DFT results

1. zinc oxide ZnO (P63mc, No. 186), B4 phase, fixed isotropic pressure 4 GPa, tensile axis [0001], all other stresses relaxed, hydrostatic state as the reference for stress and strain: r2SCAN distance between the Zn-O neighbours that the load stretches most (at 0% tensile strain) 1.965 Å, distance between the Zn-O neighbours that the load stretches most (at 1% tensile strain) 1.966 Å, distance between the Zn-O neighbours that the load stretches most (at 2.5% tensile strain) 1.968 Å, distance between the Zn-O neighbours that the load stretches most (at 5% tensile strain) 1.974 Å, distance between the Zn-O neighbours that the load stretches most (at 7.5% tensile strain) 1.985 Å, distance between the Zn-O neighbours that the load stretches most (at 10% tensile strain) 2.006 Å